Ag1 F6 V1 (R$\bar{3}$), neutral missing F atom, 32-atom supercell, elemental reference states by DFT-PBEsol -> defect formation energy 3.04 eV